Calculated properties

## AuRbPo [Pmma]
r2SCAN+rVV10 results
m*_DOS (electrons): 0.57 m₀
NC (300 K): 1.1e+19 cm⁻³
energy separation between the two lowest conduction bands: 0.37 eV
mh: 0.32 m₀
valence-band density-of-states effective mass: 0.98 m₀
effective density of states for holes at T = 300 K: 2.4e+19 cm⁻³

## SnSiP2O8 [C2/m]
r2SCAN results
m*_DOS (electrons): 2.7 m₀
NC (300 K): 1.1e+20 cm⁻³
energy separation between the two lowest conduction bands: 0.47 eV
mh: 3.6 m₀
valence-band density-of-states effective mass: 8.7 m₀
effective density of states for holes at T = 300 K: 6.4e+20 cm⁻³

## C2H12Fe2N2O10P2 [P2_1/c]
r2SCAN+U+rVV10 results
m*_DOS (electrons): 26 m₀
NC (300 K): 3.4e+21 cm⁻³
energy of the next same-spin conduction band above the lowest conduction band: 0.00 eV
mh: 8.7 m₀
in-plane hole effective mass m*h,∥: 6.7 m₀
valence-band density-of-states effective mass: 7.5 m₀

## BeTlBr3 [C2/m]
r2SCAN+rVV10 results
m*_DOS (electrons): 0.54 m₀
NC (300 K): 9.8e+18 cm⁻³
energy separation between the two lowest conduction bands: 0.54 eV
mh: 2.1 m₀
valence-band density-of-states effective mass: 4.6 m₀
effective density of states for holes at T = 300 K: 2.5e+20 cm⁻³

## FeP4 [P2_1/c]
r2SCAN results
m*_DOS (electrons): 1.4 m₀
NC (300 K): 4.1e+19 cm⁻³
energy separation between the two lowest conduction bands: 0.38 eV
mh: 0.79 m₀
valence-band density-of-states effective mass: 1.6 m₀
effective density of states for holes at T = 300 K: 5e+19 cm⁻³

## W2DyRbO8 [P-3m1]
r2SCAN results
m*_DOS (electrons): 2.5 m₀
NC (300 K): 1e+20 cm⁻³
energy separation between the two lowest conduction bands: 0.00 eV
mh: 4.1 m₀
valence-band density-of-states effective mass: 10 m₀
effective density of states for holes at T = 300 K: 7.9e+20 cm⁻³

## FeCo3La4O12 [P-1]
r2SCAN+U results
m*_DOS (electrons): 3.2 m₀
NC (300 K): 1.4e+20 cm⁻³
energy of the next same-spin conduction band above the lowest conduction band: 0.03 eV
opposite-spin CB edge relative to the overall CB minimum: 0.88 eV
mh: 1.0 m₀
valence-band density-of-states effective mass: 1.6 m₀

## Cs2LiLuBi2 [Ibam]
r2SCAN+rVV10 results
m*_DOS (electrons): 0.75 m₀
NC (300 K): 1.6e+19 cm⁻³
energy separation between the two lowest conduction bands: 0.02 eV
mh: 0.88 m₀
valence-band density-of-states effective mass: 1.6 m₀
effective density of states for holes at T = 300 K: 5.2e+19 cm⁻³